Calculated properties

Compound	Symmetry	System	Functional	Remark	Result
Pt5P2	C2/c	-	r²SCAN	-	real permittivity ε′ at 633 nm 0.71
Cs3PdO2	Pnnm	-	r²SCAN+rVV10	-	Bader volume averaged over Cs sites 35.1 Å^3; Bader volume averaged over Pd sites 30.9 Å^3; Bader volume averaged over O sites 16.5 Å^3
olivine-type LiScSiO$_{4}$	-	at 300 K	r²SCAN	-	thermal-conductivity-weighted median phonon lifetime 5.0 ps
Ba2RhHfO6	Fm-3m	-	HSE	-	calculated band gap 0.6 eV
scheelite-type KReO$_{4}$	-	at 300 K	r²SCAN	-	100 × τ$_{4ph}$⁻¹/τ$_{total}$⁻¹ for heat-carrying modes 16; percentage of lattice thermal conductivity from wave-like tunnelling 16
Rh7Sn	Fm-3m	-	r²SCAN	-	position of the lowest plasmon resonance 20.13 eV
BaYCr$_{2}$O$_{8}$	C2	-	r²SCAN+U	-	d$_{NN}$(Cr–O) 1.61 angstrom; d$_{NN}$(Y–O) 2.17 angstrom; d$_{NN}$(Ba–O) 2.78 angstrom
FeO$_{3}$	C2/m	-	r²SCAN+U+rVV10	-	electron effective mass 2.10 m_0
rhombohedral BaTiO$_{3}$	-	interstitial Ni atom (Ni$_{i}$), in the growth that favours it most	r²SCAN with HSE06 band edges	further charges may be stable	formation energy (E$_{F}$ = E$_{g}$/2) 1.76 eV
Sn$_{3}$IrS$_{8}$	C2/m	iridium-193 Mössbauer spectra	r²SCAN+rVV10	-	ΔE$_{Q}$(Ir) 1.17 mm/s; iridium electric field gradient (V$_{zz}$) 7.38 ×10²¹ V/m²; quadrupole asymmetry parameter for iridium 0.42
TiCoRuAl	F$\bar{4}$3m	electrons in the conduction band	HSE06+SOC	-	thermoelectric power at 900 K and a carrier density of 1e+18 cm⁻³ -35 μV K⁻¹
SrEuAuBi	F-43m	-	r²SCAN+U	-	Θ$_{CW}$ -5.6 K